DFT-PBEsol predicts that TiAu3 (Pmmn, orthorhombic) has a reflectance (589 nm) of 45.88 %.

SCAN predicts that CaYPd4Si2P2 (P4mm, tetragonal) (+3% uniaxial strain along [110]) has a reflectance (589 nm) of 45.06 %, an index of refraction at 589 nm of 2.466, an index of refraction at 193 nm of 1.906 and an imaginary refractive index (193 nm) of 1.637.

DFT (r2SCAN) gives V3Nb5 (P4/mmm, tetragonal) a reflectance (589 nm) of 56.37 % and an index of refraction at 193 nm of 0.804.

DFT-PBEsol predicts that NbIrNiAl (P42/mmc) has a reflectance (589 nm) of 51.04 %, an index of refraction at 589 nm of 3.363, an imaginary refractive index (589 nm) of 2.905, an index of refraction at 193 nm of 1.683 and an imaginary refractive index (193 nm) of 2.379.

rev-vdW-DF2 predicts that hafnium triselenide (P21/m, monoclinic) (-1% biaxial strain in the (001) plane) has a reflectance (589 nm) of 33.45 %, an index of refraction at 589 nm of 3.075, an imaginary refractive index (589 nm) of 1.370, an index of refraction at 193 nm of 1.843 and an imaginary refractive index (193 nm) of 2.277.

AM05 gives 4H-germanium (+1.5% shear strain between [11-20] and [1-100]) (remark: doubtful: the k-mesh, or the interpolation on it, may be too coarse) a reflectance (589 nm) of 49.35 % and an index of refraction at 589 nm of 5.014. In experiments on unstrained Ge (diamond, Fd-3m), the refractive index is 4 (298 K).

DFT-PBEsol predicts that AgAl (Cmmm, orthorhombic) has a reflectance (589 nm) of 61.52 %, an index of refraction at 589 nm of 2.344, an imaginary refractive index (589 nm) of 3.631, an index of refraction at 193 nm of 0.785 and an imaginary refractive index (193 nm) of 1.435.

r2SCAN-L predicts that VSn2TaTe7Se (Pm) has a reflectance (589 nm) of 41.04 %, an index of refraction at 589 nm of 2.816, an imaginary refractive index (589 nm) of 2.131, an index of refraction at 193 nm of 1.230 and an imaginary refractive index (193 nm) of 1.964.

DFT (r2SCAN) predicts that NiAu2 (Cmmm) (Amm2 order) has a reflectance (589 nm) of 62.72 %, an index of refraction at 589 nm of 2.558, an imaginary refractive index (589 nm) of 3.846, an index of refraction at 193 nm of 1.432 and an imaginary refractive index (193 nm) of 1.603.

DFT-PBEsol predicts that V3C (Cmcm, orthorhombic) (remark: doubtful: two programs disagree under PBEsol) has a reflectance (589 nm) of 51.74 %, an index of refraction at 589 nm of 3.830, an imaginary refractive index (589 nm) of 2.901 and an imaginary refractive index (193 nm) of 2.455.

r2SCAN+D3(BJ) gives Ge3Si3C4 (Imm2, orthorhombic) a reflectance (589 nm) of 18.33 %, an index of refraction at 589 nm of 2.433, an imaginary refractive index (589 nm) of 0.362, an index of refraction at 193 nm of 2.907 and an imaginary refractive index (193 nm) of 2.639.

DFT (r2SCAN) predicts that Zr5Cu3 (P4/mmm, tetragonal) (+1.5% biaxial strain in the (001) plane) has a reflectance (589 nm) of 55.69 %, an index of refraction at 589 nm of 3.068, an imaginary refractive index (589 nm) of 3.339, an index of refraction at 193 nm of 1.181 and an imaginary refractive index (193 nm) of 1.978.

DFT (r2SCAN) predicts that P (Pm-3m) (remark: doubtful: the k-mesh, or the interpolation on it, may be too coarse) has a reflectance (589 nm) of 85.39 %, an index of refraction at 589 nm of 1.075, an imaginary refractive index (589 nm) of 5.013, an index of refraction at 193 nm of 1.921 and an imaginary refractive index (193 nm) of 2.481. Experimentally, P (yellow, I-43m) has a refractive index of 2.1168.

DFT-PBEsol predicts that CdSnZn2O4 (P2/m, monoclinic) has a reflectance (589 nm) of 30.49 %, an index of refraction at 589 nm of 3.155, an imaginary refractive index (589 nm) of 0.945, an index of refraction at 193 nm of 1.907 and an imaginary refractive index (193 nm) of 1.134.

r2SCAN-L gives YPd2Pb2 (I4/mmm, tetragonal) a reflectance (589 nm) of 46.46 %, an index of refraction at 589 nm of 2.664, an imaginary refractive index (589 nm) of 2.545, an index of refraction at 193 nm of 0.981 and an imaginary refractive index (193 nm) of 1.927.

DFT (r2SCAN) gives HfTiGe2O8 (I-4, tetragonal) (+1.6% biaxial strain in the (001) plane) a reflectance (589 nm) of 16.95 %, an index of refraction at 589 nm of 2.399, an imaginary refractive index (589 nm) of 0.000 and an index of refraction at 193 nm of 2.140.

DFT (r2SCAN) predicts that Y2Pt3Pd3 (Pmmm, orthorhombic) has a reflectance (589 nm) of 53.57 %, an index of refraction at 589 nm of 4.762, an imaginary refractive index (589 nm) of 2.798, an index of refraction at 193 nm of 1.180 and an imaginary refractive index (193 nm) of 1.954.

SOGGA gives IrGe (Pnma, orthorhombic) a reflectance (589 nm) of 43.01 %, an index of refraction at 589 nm of 3.596, an imaginary refractive index (589 nm) of 2.029, an index of refraction at 193 nm of 2.408 and an imaginary refractive index (193 nm) of 2.559.

DFT-PBEsol predicts that α-tungsten trioxide (P4/ncc, tetragonal) (+1.5% uniaxial strain along [001], other dimensions held) (remark: doubtful) has a reflectance (589 nm) of 28.41 % and an imaginary refractive index (589 nm) of 0.809.

DFT (r2SCAN) gives GaB4P4Sb (Imm2, orthorhombic) a reflectance (589 nm) of 29.45 %, an index of refraction at 589 nm of 3.373, an imaginary refractive index (589 nm) of 0.057, an index of refraction at 193 nm of 2.195 and an imaginary refractive index (193 nm) of 3.497.

optPBE-vdW gives TaV2Ge2 (P4/mbm, tetragonal) (+2% uniaxial strain along [100]) a reflectance (589 nm) of 53.47 %, an index of refraction at 589 nm of 3.276, an imaginary refractive index (589 nm) of 3.143, an index of refraction at 193 nm of 1.858 and an imaginary refractive index (193 nm) of 2.771.

DFT (r2SCAN) predicts that WAu5 (P-62m, hexagonal) (+2.4% biaxial strain in the (0001) plane) has a reflectance (589 nm) of 47.97 %, an index of refraction at 589 nm of 3.830, an imaginary refractive index (589 nm) of 2.473 and an imaginary refractive index (193 nm) of 2.039.

DFT (r2SCAN) gives Zr2Ta2NbFe (C2/m, monoclinic) a reflectance (589 nm) of 65.30 %, an index of refraction at 589 nm of 3.751, an imaginary refractive index (589 nm) of 4.545, an index of refraction at 193 nm of 1.409 and an imaginary refractive index (193 nm) of 2.513.

MS1 gives La3Cu4Sn4 (I-43m) a reflectance (589 nm) of 60.51 %, an index of refraction at 589 nm of 2.769, an imaginary refractive index (589 nm) of 3.720, an index of refraction at 193 nm of 0.998 and an imaginary refractive index (193 nm) of 1.936.

DFT (r2SCAN) gives MgZn3Se2Te2 (Cmmm, orthorhombic) (on the lattice of MgCd3Se2Te2) a reflectance (589 nm) of 38.01 %, an index of refraction at 589 nm of 3.986, an imaginary refractive index (589 nm) of 0.928, an index of refraction at 193 nm of 1.296 and an imaginary refractive index (193 nm) of 1.759.

DFT (r2SCAN) predicts that Ti4PbSn (P-6m2, hexagonal) (on the lattice of Ti4GaSn) has a reflectance (589 nm) of 51.76 %, an index of refraction at 589 nm of 3.486, an imaginary refractive index (589 nm) of 2.963, an index of refraction at 193 nm of 2.005 and an imaginary refractive index (193 nm) of 2.008.

r2SCAN+D3(BJ) predicts that strontium superoxide (P2/m, monoclinic) has a reflectance (589 nm) of 1.148 %, an index of refraction at 589 nm of 0.809, an imaginary refractive index (589 nm) of 0.031, an index of refraction at 193 nm of 1.971 and an imaginary refractive index (193 nm) of 0.313.

DFT (r2SCAN) predicts that TiNi4Al5 (P4/mmm, tetragonal) (+2% biaxial strain in the (001) plane) has a reflectance (589 nm) of 50.08 %, an index of refraction at 589 nm of 2.402, an imaginary refractive index (589 nm) of 2.770, an index of refraction at 193 nm of 1.714 and an imaginary refractive index (193 nm) of 2.337.

DFT-PBEsol predicts that Cu7Si2 (P-3m1, trigonal) (at 6 GPa) has a reflectance (589 nm) of 46.76 %, an index of refraction at 589 nm of 2.351, an imaginary refractive index (589 nm) of 2.537, an index of refraction at 193 nm of 1.545 and an imaginary refractive index (193 nm) of 2.035.

HSE06+BSE gives Tl2ZnF4 (I4/mmm) (-1% biaxial strain in the (001) plane) a reflectance (589 nm) of 12.02 % and an index of refraction at 589 nm of 2.062.

DFT (r2SCAN) predicts that NbCo3Ge2 (P63/mmc, hexagonal) has a reflectance (589 nm) of 56.04 %, an index of refraction at 589 nm of 4.564, an imaginary refractive index (589 nm) of 3.251, an index of refraction at 193 nm of 2.256 and an imaginary refractive index (193 nm) of 2.196.

DFT-PBEsol gives AsAlNSb (P3m1, trigonal) (on the lattice of InAlNSb) a reflectance (589 nm) of 44.78 %, an index of refraction at 589 nm of 2.756, an imaginary refractive index (589 nm) of 2.420, an index of refraction at 193 nm of 1.158 and an imaginary refractive index (193 nm) of 2.251.